Simulation summary

HfSnPtTe6 (space group Cm) by r²SCAN -> Hf-site bond length averaged over the 6 nearest neighbours 2.899 Å
Hg3HfSe2Br6 (space group P21/c) by HSE -> Hf-site bond length averaged over the 6 nearest neighbours 2.602 Å